Calculated properties

According to rev-vdW-DF2, RuO4/Ru(0001) (remark: this method missed its lab check; some starts fell apart, so it may be short-lived) has a ΔE_ads (negative for stable adsorption) of -4.70 eV and a formation energy E_f with respect to solid ruthenium and gaseous H2O and H2 of 1.71 eV.

At the vdW-DF2 level, EtCOOH adsorbed on bare Mo(110) (molecularly adsorbed at 0.89 per nm²) (remark: the same calculation in r2SCAN+rVV10 missed its lab check) shows a binding energy to the surface (negative if bound) of -1.22 eV.

At the HSE06-D3//r2SCAN+rVV10 level, H2S on the 2×1 reconstructed Ge(100) surface terminated by one Cl per dimer atom (molecularly adsorbed at 0.78 per nm²) (remark: not checked against measurements) shows a binding energy to the surface (negative if bound) of -0.19 eV.

At the ωB97M-V//r2SCAN+rVV10 level, Ti(OMe)4 adsorbed on hydroxylated monoclinic HfO2(-111), with 2.3 terminal OH and 2.3 bridging OH per nm² (molecularly adsorbed at 0.76 per nm²) (remark: not checked against measurements; counts from the monomer, though the vapour can be largely dimers; a bond of the surface opens) shows a binding energy to the surface (negative if bound) of -3.92 eV.

At the ωB97M-V//r2SCAN+rVV10 level, HCOOH/wz-ZnO(10-10), hydroxylated (terminal OH: 3.0 nm⁻², bridging OH: 3.0 nm⁻², H2O: 3.0 nm⁻²) (molecularly adsorbed at 0.75 per nm²) (remark: not checked against measurements; at best metastable, as a reacted form is lower in r2SCAN+rVV10) shows a binding energy to the surface (negative if bound) of -0.73 eV.

At the rev-vdW-DF2//r2SCAN+rVV10 level, atomically adsorbed oxygen on bare β-Si3N4(0001) (θ = 0.67 nm⁻²) (remark: not checked against measurements; the surface is metastable, as it has a lower form; a bond of the surface opens) shows a binding energy to the surface (negative if bound) of -4.71 eV and an E_ads (vs. ½ O2) of -1.62 eV.

According to rev-vdW-DF2//r2SCAN+rVV10, CO on clean monoclinic ZrO2(-111) (molecularly adsorbed at 0.75 per nm²) has a binding energy to the surface (negative if bound) of -0.50 eV.

At the ωB97M-V//r2SCAN+rVV10 level, BCl3 adsorbed on α-cristobalite SiO2(101) with 4.9 F per nm² (molecularly adsorbed at 0.61 per nm²) (remark: not checked against measurements) shows a binding energy to the surface (negative if bound) of -0.36 eV.

At the ωB97M-V//r2SCAN+rVV10 level, AlCl3 adsorbed on bare zinc-blende ZnS(110) (coverage 0.82 per nm², intact) (remark: the same calculation in r2SCAN+rVV10 missed its lab check; counts from the monomer, though the vapour can be largely dimers) shows a binding energy to the surface (negative if bound) of -2.03 eV.

According to ωB97M-V//r2SCAN+rVV10, EtNH2 adsorbed on bare Si(100), with buckled dimers (p(2×2)) (molecularly adsorbed at 0.85 per nm²) (remark: the same calculation in r2SCAN+rVV10 missed its lab check) has a binding energy to the surface (negative if bound) of -2.13 eV.

According to r2SCAN+rVV10, Pt(MeCp)Me3 adsorbed on bare Cu(111) (coverage 1.14 per nm², intact) (remark: this method missed its lab check) has a binding energy to the surface (negative if bound) of -0.94 eV.

According to optB88-vdW//rev-vdW-DF2, IrCl(CO)3/Ir(111) (remark: the same calculation in rev-vdW-DF2 missed its lab check) has a ΔE_ads (negative for stable adsorption) of -3.24 eV and a reaction energy of formation from solid iridium and the gases CH4, H2O, HCl and H2 of 2.68 eV.

According to HSE06-D3//r2SCAN+rVV10, bis(N,N'-diisopropylacetamidinato)nickel adsorbed on hydroxylated α-Al2O3(0001), with 15.3 bridging OH per nm² (molecularly adsorbed at 0.73 per nm²) (remark: not checked against measurements) has a binding energy to the surface (negative if bound) of -1.42 eV.

According to r2SCAN+rVV10, Ta(NtBu)(NEt2)3 adsorbed on TiN(111), with a full layer of O in the places of the next N (molecularly adsorbed at 0.68 per nm²) (remark: not checked against measurements; an idealized termination; a bond of the surface opens) has a binding energy to the surface (negative if bound) of -2.12 eV.

According to r2SCAN+rVV10, Zr(NEtMe)4 adsorbed on bare Pt(111) (molecularly adsorbed at 0.60 per nm²) (remark: this method missed its lab check) has a binding energy to the surface (negative if bound) of -4.35 eV.

According to rev-vdW-DF2, ZrCl4 adsorbed on bare W(110) (coverage 0.88 per nm², intact) (remark: the same calculation in r2SCAN+rVV10 missed its lab check; partly dissociated, with a bond stretched by over 18%) has a binding energy to the surface (negative if bound) of -3.08 eV.

According to ωB97M-V//r2SCAN+rVV10, SiCl4 on pristine cubic (bixbyite) Y2O3(111) (molecularly adsorbed at 0.52 per nm²) (remark: not checked against measurements; at best metastable, as a reacted form is lower in r2SCAN+rVV10) has a binding energy to the surface (negative if bound) of -0.81 eV.

At the HSE06-D3//r2SCAN+rVV10 level, HF on clean anatase TiO2(101) (molecularly adsorbed at 0.86 per nm²) (remark: not checked against measurements) shows a binding energy to the surface (negative if bound) of -0.56 eV.

At the optB88-vdW//rev-vdW-DF2 level, CH3C(CH3)O adsorbed on Ni(111) (remark: the same calculation in rev-vdW-DF2 missed its lab check) shows a ΔE_ads (negative for stable adsorption) of -0.83 eV and a formation energy relative to CH4(g), H2O(g) and H2(g) of 1.98 eV.

At the rev-vdW-DF2 level, Ni(iPr-dad)2 adsorbed on Ni/Si-terminated NiSi(111) precovered with 13.0 Si per nm² (1.54 nm² cell, iPr-dad: 1,4-diisopropyl-1,4-diazabutadiene) (remark: this method missed its lab check on clean surfaces; the search may have missed a lower arrangement of the layer) shows a ΔE_ads (negative for stable adsorption) of -1.21 eV.

At the RPBE-D3//r2SCAN+rVV10 level, Si2Cl6 adsorbate on a clean MgO(100) substrate (molecularly adsorbed at 0.71 per nm²) (remark: not checked against measurements; a bond of the surface opens) shows a binding energy to the surface (negative if bound) of -1.76 eV.

According to rev-vdW-DF2, NiCp2 adsorbed on bare RuAl(110) (coverage 1.00 per nm², intact) (remark: the same calculation in r2SCAN+rVV10 missed its lab check; partly dissociated, with a bond stretched by over 18%) has a binding energy to the surface (negative if bound) of -3.14 eV.

At the RPBE//rev-vdW-DF2 level, the CH3NHCCH adsorbate on the Al/Co-terminated CoAl(110) facet (remark: the same calculation in rev-vdW-DF2 missed its lab check) shows a ΔE_ads (negative for stable adsorption) of -2.32 eV and a formation energy relative to CH4(g), NH3(g) and H2(g) of 3.97 eV.

At the HSE06-D3//r2SCAN+rVV10 level, Si0.5Ge0.5(100)-(2×1) with H-capped dimers (one H per dimer atom) and adsorbed CH3F (molecularly adsorbed at 0.82 per nm²) (remark: not checked against measurements; one random arrangement of the alloy) shows a binding energy to the surface (negative if bound) of -0.22 eV.

At the RPBE//rev-vdW-DF2 level, CH3Cl adsorbed on the silicon-terminated (021) face of the C49 polymorph of TiSi2 (a axis shortest, b axis longest) (remark: the same calculation in rev-vdW-DF2 missed its lab check) shows a ΔE_ads (negative for stable adsorption) of 0.07 eV and a formation energy relative to CH4(g), HCl(g) and H2(g) of 1.01 eV.